Computed values

formula; space group; functional; result
Ba5Hf4S13; I4/mmm, No. 139; r2SCAN+rVV10; "electron density of states mass 0.71 m_e; effective density of conduction states at 300 K 1.5e+19 per cm³; distance to the next conduction band 0.00 eV; hole mass 1.7 m_e; hole density of states mass 3.5 m_e; effective density of valence states at 300 K 1.7e+20 per cm³"
GaSI; Pca21; r2SCAN+rVV10 shifted to the HSE06 gap; "refractive index at long wavelengths 2.22; electronic permittivity 4.91; refractive index at 589 nm 2.33; birefringence at long wavelengths 0.181; birefringence at 589 nm 0.216; Abbe number 14"
cotunnite-type CaH2; Pnma, No. 62; HSE06; calculated band gap 4.06 eV
Sc4RhZn2Al; R-3m, No. 166; r2SCAN; "unscreened plasma energy of free electrons 3.37 eV; least unscreened plasma energy over polarisations 3.20 eV; lowest plasmon 13.46 eV; plasmonic quality −ε1/ε2 at 633 nm 0.08; sunlight absorbed by an opaque piece 45 %; daylight through a 10 nm film 30 %"